Compound, Space group, Functional, Theoretical largest energy gap near the Fermi level [eV], Theoretical highest occupied to lowest unoccupied eigenvalue gap [eV], experiment
S, P3_221, LMBJ, 2.727, 2.727, S (Fddd): band gap 2.5 eV